compound, case, theory, "shortest V–O bond length, q = +2 [angstrom]", displacement of V from the lattice site in charge state +2 [angstrom], "shortest V–O bond length, q = +1 [angstrom]", displacement of V from the lattice site in charge state +1 [angstrom], "shortest V–O bond length, q = 0 [angstrom]", displacement of V from the lattice site in charge state 0 [angstrom]
A-La2O3, vanadium at the La position, HSE06, 1.70, 0.81, 1.75, 0.75, 1.90, 0.68